Computed values

Calculations on Ba4Hf3SnO12 in P4/mmm with MACE-MPA-0 (machine-learned potential) yield a lowest q = 0 optical phonon frequency ν_opt (minus sign if imaginary) of 54.78 cm-1. Calculations on La2Rh2Ag in P2/m, No. 10 with r²SCAN yield a lowest q = 0 optical phonon frequency ν_opt (minus sign if imaginary) of 43.05 cm-1. With PBEsol, we obtain for Pd3S in Cmcm, No. 63 a lowest q = 0 optical phonon frequency ν_opt (minus sign if imaginary) of 74.87 cm-1. Calculations on ThCr2Si2-type LaCo2P2 (external pressure of 4 GPa) with r²SCAN yield a lowest q = 0 optical phonon frequency ν_opt (minus sign if imaginary) of 128.2 cm-1. Calculations on Cd3HgTe4 in R3m, No. 160 (under uniaxial strain of +0.75% in the [1-100] direction) with PET-OMat-S (machine-learned potential) yield a lowest q = 0 optical phonon frequency ν_opt (minus sign if imaginary) of 19.69 cm-1. Calculations on TiPTe in Immm (on the lattice of TiPSe) with r²SCAN yield a lowest q = 0 optical phonon frequency ν_opt (minus sign if imaginary) of 139.8 cm-1. With r²SCAN, we obtain for CdSiN2 in I-42d, No. 122 (under biaxial strain of +1.2% in the (001) plane) a lowest q = 0 optical phonon frequency ν_opt (minus sign if imaginary) of 123.4 cm-1, an average ε_∞ of 5.397, a n_avg (long-wavelength limit, mean over directions) of 2.323 and a Δn (n_e − n_o) of -0.065. Calculations on rock salt CdS (under biaxial strain of -1% in the (110) plane) with PBEsol yield a lowest q = 0 optical phonon frequency ν_opt (minus sign if imaginary) of 140.5 cm-1. Calculations on chalcopyrite AgAlSe2 (under uniaxial strain of +2% in the [100] direction) with r²SCAN yield a lowest q = 0 optical phonon frequency ν_opt (minus sign if imaginary) of 26.36 cm-1, an average ε_∞ of 6.098 and a n_avg (long-wavelength limit, mean over directions) of 2.469. As measured, unstrained AgAlSe2 (chalcopyrite, I-42d) has a refractive index of 2.47. With HSE06, we obtain for MgIn2SnAs4 in I-42m (at 0.5 GPa) a lowest q = 0 optical phonon frequency ν_opt (minus sign if imaginary) of 61.20 cm-1. With HSE06, we obtain for TiTa2Nb3 in P4/mmm, No. 123 (under uniaxial strain of -1.5% in the [110] direction) a lowest q = 0 optical phonon frequency ν_opt (minus sign if imaginary) of 36.52 cm-1. With rVV10, we obtain for AgNCO in Cmcm, No. 63 (under biaxial strain of -0.8% in the (010) plane) a lowest q = 0 optical phonon frequency ν_opt (minus sign if imaginary) of 23.26 cm-1. With LDA, we obtain for Cs2PbSe2O8 in R-3m, No. 166 a lowest q = 0 optical phonon frequency ν_opt (minus sign if imaginary) of -34.39 cm-1. Calculations on MoSe3 in Imma, No. 74 with HISS yield a lowest q = 0 optical phonon frequency ν_opt (minus sign if imaginary) of -49.13 cm-1. With HSE06+D3(BJ), we obtain for AgAuCl4 in C2/c (-2% biaxial strain in the (001) plane) a lowest q = 0 optical phonon frequency ν_opt (minus sign if imaginary) of 28.44 cm-1. Calculations on Cd4SSe2Te in P-4m2, No. 115 (external pressure of 2 GPa) with PET-OMAD-S (machine-learned potential) yield a lowest q = 0 optical phonon frequency ν_opt (minus sign if imaginary) of 26.11 cm-1. Calculations on chalcopyrite CuAlS2 with PBEsol yield a lowest q = 0 optical phonon frequency ν_opt (minus sign if imaginary) of 80.85 cm-1, a κ_l,avg (300 K) of 8.480 W m⁻¹ K⁻¹, a κ_lat ⊥ c at room temperature of 8.191 W m⁻¹ K⁻¹, a phonon thermal conductivity along the c-axis at room temperature of 9.057 W m⁻¹ K⁻¹ and a mean phonon thermal conductivity κ_ph at room temperature, excluding phonon-isotope scattering of 8.512 W m⁻¹ K⁻¹. With GFN1-xTB (tight binding), we obtain for WSe3 in Im-3 (-1% biaxial strain in the (001) plane) a lowest q = 0 optical phonon frequency ν_opt (minus sign if imaginary) of 103.4 cm-1. With PET-OMat-S (machine-learned potential), we obtain for SnGe4 in Imma, No. 74 (under biaxial strain of -1.2% in the (100) plane) a lowest q = 0 optical phonon frequency ν_opt (minus sign if imaginary) of 45.12 cm-1. With r²SCAN, we obtain for AlB5N6 in P3m1, No. 156 (under biaxial strain of +0.75% in the (0001) plane) a lowest q = 0 optical phonon frequency ν_opt (minus sign if imaginary) of 164.2 cm-1, a κ_l,avg (300 K) of 185.8 W m⁻¹ K⁻¹, a κ_lat ⊥ c at room temperature of 237.2 W m⁻¹ K⁻¹ and a mean phonon thermal conductivity κ_ph at room temperature, excluding phonon-isotope scattering of 229.5 W m⁻¹ K⁻¹. With EAM (force field), we obtain for TiCuAl4 in I4/mmm, No. 139 a lowest q = 0 optical phonon frequency ν_opt (minus sign if imaginary) of -115.9 cm-1. Calculations on Mg3Zn2O5 in C2/m, No. 12 (ε_biax = +1.5% in the (010) plane, all other strains zero) with r²SCAN yield a lowest q = 0 optical phonon frequency ν_opt (minus sign if imaginary) of 131.0 cm-1. Calculations on Ba2IrCu in R3m (+0.75% biaxial strain in the (0001) plane) with PET-OMAD-S (machine-learned potential) yield a lowest q = 0 optical phonon frequency ν_opt (minus sign if imaginary) of 52.80 cm-1. With r²SCAN, we obtain for InGa5Sb4As2 in P1 a lowest q = 0 optical phonon frequency ν_opt (minus sign if imaginary) of 46.82 cm-1.